{"compound": "amorphous In-Zn oxide (In:Zn = 2:1)", "system": "Zn atom (bonded to 5 O; 3.85 Å from the defect) at an O vacancy holding two H (charge 0; as two H on metals; the missing O was bonded to 4 In; nearest metals In at 1.9 Å, In at 2.1 Å, In at 2.4 Å, In at 2.6 Å and In at 3.4 Å)", "method": "LAK on r2SCAN geometries", "remark": "such values missed their lab check; a learned potential made the glass; the sign means little, as η is near 1", "⁶⁷Zn quadrupolar coupling constant C_Q [MHz]": 18.4}
{"compound": "alpha-quartz SiO2", "space_group": "P3_221, #154", "system": "Si-site Al complexed with Si-site As, net spin 1 μB at charge -1 and 0 μB at charge -2", "method": "HISS", "remark": "one charge is never the lowest (negative U); the pair isn't bound at some charges; such values missed their lab check", "vertical emission energy for radiative electron capture at charge state -1 [eV]": 0.77, "vertical optical transition energy for electron ionization at q = -2 [eV]": 4.55, "vertical luminescence energy for valence-band hole capture, initial defect charge -2 [eV]": 4.42, "Franck-Condon photoionization energy for hole release from charge -1 [eV]": 8.20}
{"compound": "Al(CH3)Cl2(ads) on (Al,Co)-terminated CoAl(110) with preadsorbed Al (13.2 nm⁻²)", "system": "0.91 nm² cell", "method": "rev-vdW-DF2", "remark": "a bond is so stretched that an adsorbate may be little more than its pieces", "adsorption-induced work function shift Δφ [eV]": -0.27, "top harmonic vibrational frequency of the adsorbed species [cm^-1]": 3019}
{"compound": "isolated Nb(ads) at step B (triangular microfacet) of Pt(111)", "method": "transition-state theory on RPBE with PBEsol's prefactor", "remark": "the same calculation in r2SCAN+rVV10 missed its lab check on barriers; the adatom is metastable, as it's lower once it enters or rearranges the surface", "terrace hopping rate per path at 25 °C [s⁻¹]": 2.7e+09, "terrace hopping rate per path at 100 °C [s⁻¹]": 1.2e+10, "terrace hopping rate per path at 250 °C [s⁻¹]": 6.2e+10, "terrace hopping rate per path at 400 °C [s⁻¹]": 1.6e+11}
{"compound": "surplus Ir atom in BPSG with three B and two P atoms per 14 Si atoms", "system": "charge 0, mean over cells", "method": "r2SCAN", "remark": "the glass is a bond-switching model", "Bader charge of iridium (Ir) at the beginning of the diffusion hop [e]": 0.20, "M_tot at the migration IS [Bohr magnetons]": 1, "minimum Ir–neighbour separation at the beginning of the migration path [Å]": 1.93, "host strain energy at the start of the migration path [eV]": 5.53}
{"compound": "amorphous InGaZnO4 with a surface OH density of 6.9 nm⁻²", "system": "band of the Ga-O stretch of O bonded to Ga, In and Zn (mixed with the Zn-O stretch of O bonded to two Ga and two Zn; one mode per cell) at the reacting site after the step O-H* + ZnEt2 → O-ZnEt* + C2H6, 1.2 nm² cell", "method": "r2SCAN+rVV10", "remark": "one small patch, and a learned potential made the glass; noisy force constants; the product may have lower forms; less sure, as it couples to atoms that were held", "assigned motion's contribution to the vibrational band [%]": 31}
{"compound": "rutile SnO2", "space_group": "P42/mnm", "system": "La on Sn's site, charge -1, no free-carrier scattering, 1e20 defects/cm³", "method": "r2SCAN + T-matrix and Boltzmann transport", "remark": "this method missed its lab check on dopants that give free carriers; the defect's scattering is probably a little low", "κL (⊥ c, 300 K) [W m-1 K-1]": 26.7, "phonon thermal conductivity parallel to the c-axis at T = 300 K [W m-1 K-1]": 37.4}
{"compound": "single Zr adatom on TiN(111) with 1 ML of O occupying the sites of the next N layer", "method": "transition-state theory on r2SCAN+rVV10", "remark": "this method missed its lab check on barriers; an idealized termination", "adatom hop rate per path along the easy diffusion direction at 25 °C [s⁻¹]": 1.6e-07, "adatom hop rate per path along the easy diffusion direction at 100 °C [s⁻¹]": 0.0013, "adatom hop rate per path along the easy diffusion direction at 250 °C [s⁻¹]": 40, "adatom hop rate per path along the easy diffusion direction at 400 °C [s⁻¹]": 12000}
{"compound": "bixbyite In2O3", "system": "In-site Zn complexed with the F interstitial, in its lowest form at each charge", "method": "DD-r2SCAN", "remark": "the pair may not be bound; not checked against measurements", "lowest diagonal component of the elastic dipole tensor in its principal axes, for charge state -2 and a Fermi level at the valence band edge (positive if it swells the crystal) [eV]": 1.6, "middle principal elastic dipole moment at charge -2, Fermi level at VBM (sign convention: positive expands the crystal) [eV]": 5.1, "P1 in the -2 charge state for EF = Ev (elastic dipole principal values ordered P1 ≥ P2 ≥ P3, positive for dilatation of the crystal) [eV]": 6.6}
{"compound": "ferroelectric Pca2_1 Hf0.5Zr0.5O2(001) film sandwiched between Mo(110) electrodes under short-circuit conditions", "system": "8 cation planes thick, ordered alloy, at +2% biaxial strain, bcc Mo strained to fit the film, abrupt single-domain model, polarization counted from cubic fluorite", "method": "LDA on r2SCAN+rVV10 geometries", "remark": "the same calculation in HSE06 missed its lab check", "electron barrier Φe at the interface with positive bound polarization charge [eV]": 1.32}
{"compound": "V_O+H+F near the interface of amorphous HfO2 on amorphous SiO2", "system": "0.3 Å into the amorphous HfO2 from interface 1", "method": "HSE06", "remark": "one site in one model", "total spin magnetisation in charge state +1 [Bohr magnetons]": 1, "largest Hirshfeld-projected spin on any one atom, an Hf atom, charge state +1 [Bohr magnetons]": 0.29}
{"compound": "alpha-Al2O3", "system": "O-site Cl complexed with Al-site Ge, charge +1, spin 1/2, about C1 symmetry, nucleus: O with 3 Al at 1.85 to 2.01 Å and 1 Ge at 2.18 Å, 2.18 Å from the atom with the most spin", "method": "DD-PBE0 on HSE06 geometries", "remark": "this charge is never the stable one; the sign means little, as η is near 1", "nuclear quadrupole coupling constant of ¹⁷O [MHz]": -1.92}
{"compound": "SnO2 (P42/mnm) with Br on 1.04% of the O sites (5.7×10²⁰ cm⁻³)", "system": "periodic array of neutral dopants, at the undoped r2SCAN lattice, site symmetry mm2, no spin-orbit coupling", "method": "r2SCAN", "remark": "the same calculation in HSE06 missed its lab check; another form is close in energy, and other methods may prefer it", "EF relative to the VB edge [eV]": 2.665, "blue shift of the absorption edge [eV]": 1.007, "electron optical effective mass [m_e]": 0.347, "unscreened plasma frequency [eV]": 1.51}
{"compound": "HfO2", "space_group": "Pca21", "system": "interstitial O next to interstitial O, charge -1, spin 1/2, about C1 symmetry, nucleus: Hf with 8 O at 2.03 to 2.29 Å, 4.29 Å from the atom with the most spin", "method": "r2SCAN on HSE06 geometries", "remark": "this charge is never the stable one; the electron may be partly the host's own", "spin density integrated over the atom's Voronoi cell [electrons]": 0.017}
{"compound": "Si2N2O", "space_group": "Cmc2_1, #36", "system": "N-on-O antisite defect, charge 0, Cs symmetry", "method": "r2SCAN", "interatomic distance d_N–Si from the defect N, averaged over 2 adjacent Si atoms [Å]": 1.690, "total spin magnetic moment [Bohr magnetons]": 1}
{"compound": "a-Si3N4 terminated by F (4.3 nm⁻²) and NH (4.3 nm⁻²)", "system": "surface N atom (bonded to H and Si, and to W of the adsorbate; level with the adsorbate-free surface's top heavy atom) beside reacted WF6 (split into F5W (on N) and F (on Si)), coverage 0.86 per nm²", "method": "r2SCAN+rVV10", "remark": "one small patch, and a learned potential made the glass; the surface is metastable, as it has a lower form; other products may be lower", "interatomic distance between bonded N and H atoms [Å]": 1.02, "interatomic distance between bonded N and Si atoms [Å]": 1.75, "r(N_surf–W_ads) [Å]": 1.94}
{"compound": "indium zinc oxide (amorphous, 1 In per 3 Zn)", "system": "O atom (of a hydroxyl; neighbours Zn at 2.03 Å (which has 4 O), Zn at 2.11 Å (3 O), Zn at 2.16 Å (4 O); H at 0.969 Å; 0.97 Å from the defect) at interstitial H (charge -1; as a hydroxyl; nearest metals Zn at 2.4 Å, Zn at 2.4 Å, Zn at 2.7 Å, Zn at 2.8 Å and Zn at 2.9 Å)", "method": "r2SCAN ΔSCF", "remark": "a learned potential made the glass; it may ionize in a larger cell; metals trap two of the electrons, and in HSE06 such forms are almost never as stable as charge +1; includes a lasting rearrangement of the glass; without the cell's charged background, about 0.2 eV higher per unit of positive charge", "EB(O 1s) − ⟨EB(O 1s, defect-free film)⟩ [eV]": 1.48}
{"compound": "near-interface H interstitial at HfO2 on GaAs(110)", "system": "1.9 Å into the GaAs from interface 2, the lower (110) face of GaAs against HfO2, bonded to 1 As + 1 Ga at charge +1, bonded to 1 Ga at charge -1", "method": "TASK", "remark": "one site in one model; includes a wider rearrangement of the stack; not converged with the cell's size; its depth differs with its charge; the same calculation in HSE06 missed its lab check", "ε(+1/-1) − E_VBM, GaAs [eV]": 0.43}
{"compound": "SiH2I2 on Si-terminated C54 TiSi2(111) with a preadsorbed bromine density of 8.8 × 10¹⁴ atoms/cm²", "system": "1.36 nm² cell", "method": "optB88-vdW//rev-vdW-DF2", "remark": "the same calculation in rev-vdW-DF2 missed its lab check on clean surfaces; the surface itself rearranges; the layer rearranges into a lower form than its reference; a pose with a barely broken bond is lower; an adsorbed state may be short-lived; it may split as it lands; the layer has a lower arrangement that the search missed; the search may have missed a lower arrangement of the layer; may include a further rebuilding of the surface; the layer is metastable; it binds differently on the clean surface", "adsorption energy difference from the bare surface (positive if weaker) [eV]": 0.02}
{"compound": "zinc-blende InP", "system": "Au interstitial, charge +1, no free-carrier scattering, 1e20 defects/cm³", "method": "PBEsol (partly with r2SCAN force constants) + T-matrix and Boltzmann transport", "remark": "the same calculation in r2SCAN missed its lab check on dopants that give free carriers; the defect's scattering is probably a little low; rough, as an atom is too loosely held to be harmonic", "mode-averaged phonon-defect scattering rate at ν = 0.5 THz [ns⁻¹]": 0.43, "mode-averaged phonon-defect scattering rate at ν = 1 THz [ns⁻¹]": 100, "mode-averaged phonon-defect scattering rate at ν = 1.5 THz [ns⁻¹]": 85, "mode-averaged phonon-defect scattering rate at ν = 2 THz [ns⁻¹]": 82, "mode-averaged phonon-defect scattering rate at ν = 3 THz [ns⁻¹]": 39}
{"compound": "an extra Mo atom in amorphous GeS2", "system": "charge +1, Fermi level at mid-gap, mean over cells' lowest sites", "method": "DD-PBE0 on r2SCAN geometries", "remark": "not checked against measurements; a learned potential made the glass; the guest binds to a flaw of the glass in some cells", "solution energy relative to a free Mo atom [eV]": -5.25}
{"compound": "amorphous In-Ga-Zn oxide (In:Ga:Zn = 5:1:6)", "system": "O atom (bonded to 2 In and 1 Zn; 3.43 Å from the defect) at an O vacancy (charge +2; the missing O was bonded to 4 Zn; nearest metals Zn at 2.5 Å, Zn at 2.6 Å, Zn at 2.6 Å, Zn at 2.9 Å and Zn at 3.0 Å)", "method": "r2SCAN", "remark": "such values missed their lab check; a learned potential made the glass", "C_Q (e²qQ/h) of ¹⁷O [MHz]": 4.54, "ηQ": 0.78}
{"compound": "GaAlSb2", "space_group": "P-4m2", "system": "As on Ga's site, an ordered alloy", "method": "HSE06", "remark": "spin-orbit coupling matters here, and is left out", "(+/0) thermodynamic transition level above the valence band edge [eV]": 0.51, "(+/0) thermodynamic transition level below the conduction band edge [eV]": 0.58}
{"compound": "amorphous InGaZnO_x (In/Ga/Zn molar ratio 5/1/3)", "system": "O atom (neighbours Ga at 1.80 Å (which has 4 O), In at 2.18 Å (6 O), In at 2.19 Å (6 O)), defect-free, quenched sample 6, 1 eV broadening, energy scale calibrated to ZnO's measured peak", "method": "LAK with a full core hole on r2SCAN geometries", "remark": "not checked against measurements; a learned potential made the glass", "O K-edge absorption cross section at the 1st of 3 peaks [Mb]": 1.18, "σ_abs at O K-edge peak 2 of 3 [Mb]": 0.70, "O K-edge absorption cross section at the 3rd of 3 peaks [Mb]": 0.33}
{"compound": "ordinary As-As bond with an additional hydrogen atom close to the interface between an Al2O3 overlayer and As-terminated GaAs(001)", "system": "1.0 Å into the GaAs from interface 1, the upper As-terminated (001) face of GaAs against Al2O3", "method": "r2SCAN", "remark": "one site in one model; includes a wider rearrangement of the stack; the same calculation in HSE06 missed its lab check", "ε(+1/-1) − E_VBM, GaAs [eV]": 0.02}
{"compound": "GaSb (F-43m) at a substitutional Be doping level of 2.7×10²⁰ cm⁻³ (Ga-site dopant fraction x = 1.56%)", "system": "periodic array of neutral dopants, at the undoped r2SCAN+rVV10 lattice, no spin-orbit coupling", "method": "TASK on r2SCAN geometries", "remark": "not checked against measurements", "hole–dopant scattering potential (rms matrix element × cell volume) for states 0.45 Å⁻¹ apart and 0.22 eV from the band edge [eV Å³]": 27}
{"compound": "GaAl3P4", "space_group": "P-43m", "system": "Ru on Ga's site, an ordered alloy", "method": "r2SCAN", "remark": "the spin is unsure", "number of unpaired electrons per defect of charge +1": 0.0, "number of unpaired electrons per defect of charge 0": 1, "number of unpaired electrons per defect of charge -1": 2, "number of unpaired electrons per defect of charge -2": 3, "Ru site-projected magnetic moment inside the PAW augmentation sphere, defect charge 0 [Bohr magnetons]": 0.52, "Ru site-projected magnetic moment inside the PAW augmentation sphere, defect charge -1 [Bohr magnetons]": 1.07}
{"compound": "reaction Si3H8* + F* → SiH3SiH2SiH2* + HF* on Si-terminated PtSi(011) (axes b < a < c) precovered with 5.1 F per nm²", "system": "1.58 nm² cell", "method": "harmonic transition-state theory on rev-vdW-DF2", "remark": "this method missed its lab check on clean surfaces' barriers", "log10 of the reverse rate constant in s⁻¹ at 300 °C, per site at unit coverages": 0.1}
{"compound": "4H-SiC", "system": "Si-site Sc complexed with a missing Si atom, on the quasi-cubic site of Si and the quasi-cubic site of Si, net spin 1 μB at charge 0 and 2 μB at charge -1", "method": "DD-r2SCAN", "remark": "the same atoms are lower as another defect; the spin is unsure; may be a broken-symmetry spin state; such barriers missed their lab check, and real ones can be far lower", "nonradiative electron capture barrier in the Marcus approximation, charge state 0 before capture [eV]": 1.58, "nonradiative hole capture barrier in the Marcus approximation, charge state -1 before capture [eV]": 0.40}
{"compound": "bare Si0.5Ge0.5(100), with buckled dimers (p(2×2))", "system": "C atom (in C8H13Pt; bonded to H and 2 C, and to Si of the surface) of reacted Pt(MeCp)Me3 (split into C8H13Pt (on Ge and Si) and CH3 (on Si)), coverage 0.82 per nm²", "method": "HSE06 ΔSCF on r2SCAN+rVV10 geometries", "remark": "its lab check passed, but had no case like this; one random arrangement of the alloy; other products may be lower", "C 1s core-level binding energy (CLBE, from the surface's pre-adsorption vacuum level, aligned to one measured peak) [eV]": 289.47}
{"compound": "bimolecular gas-phase insertion step SiHCl + GaF3 → Ga(SiHClF)F2", "method": "r2SCAN-D4//ωB97X-D3(BJ)", "heat of reaction ΔH at 298 K [kJ mol⁻¹]": -294.5}
{"compound": "RuSi", "space_group": "Pm-3m, #221", "system": "Au diffusion via vacancies, on Ru's site, paired with a vacancy of Ru", "method": "PBEsol on r2SCAN geometries", "remark": "the same calculation in r2SCAN missed its lab check; may not be converged with the cell's size; an upper bound", "activation energy of diffusion at a fixed vacancy concentration [eV]": 3.39}